DFT results

| formula | functional | density-of-states mass of the electrons [mₑ] | density-of-states mass of the holes [mₑ] | electron mass in the lightest direction [mₑ] | electron mass in the heaviest direction [mₑ] | distance from the electrons' edge to the other spin's [eV] | holes' least distance to the next band, among the states near their edge [eV] |
|---|---|---|---|---|---|---|---|
| rutile-type zinc difluoride | r2SCAN+rVV10 | 0.45 | 3.96 | 0.43 | 0.47 | 0.00 | 0.00 |